First-principles data

According to r2SCAN+rVV10, amorphous Si56Zr23B21 oxide (remark: a learned potential made the glass) has an electronic dielectric constant of 2.60 and a static dielectric constant of 6.32.
According to r2SCAN+rVV10, amorphous In71W16Zn13 oxide (remark: a learned potential made the glass) has an electronic dielectric constant of 4.44 and a static dielectric constant of 18.8.
According to r2SCAN+rVV10, amorphous Si80Ge12P8 oxide (remark: a learned potential made the glass; the cells have voids) has an electronic dielectric constant of 2.19 and a static dielectric constant of 3.97.
At the r2SCAN+rVV10 level, melt-quenched amorphous (Ta$_2$O$_5$)$_{0.6}$(La$_2$O$_3$)$_{0.24}$(Al$_2$O$_3$)$_{0.16}$ (remark: a learned potential made the glass) shows an electronic dielectric constant of 4.11 and a static dielectric constant of 18.6.
According to r2SCAN+rVV10, melt-quenched amorphous (ZrO$_2$)$_{0.67}$(HfO$_2$)$_{0.33}$ (remark: a learned potential made the glass) has an electronic dielectric constant of 4.68 and a static dielectric constant of 23.2.
According to r2SCAN+rVV10, melt-quenched amorphous (B$_2$O$_3$)$_{0.342}$(MgO)$_{0.349}$(SiO$_2$)$_{0.174}$(CaO)$_{0.134}$ (remark: a learned potential made the glass) has an electronic dielectric constant of 2.49 and a static dielectric constant of 6.48.
According to r2SCAN+rVV10, melt-quenched amorphous Si$_{0.82}$Y$_{0.18}$O$_{0.975}$N$_{0.623}$ (remark: a learned potential made the glass) has an electronic dielectric constant of 3.21 and a static dielectric constant of 8.35.
At the r2SCAN+rVV10 level, amorphous Zn46In26Sn15Ga13 oxide (remark: a learned potential made the glass) shows an electronic dielectric constant of 4.31 and a static dielectric constant of 15.1.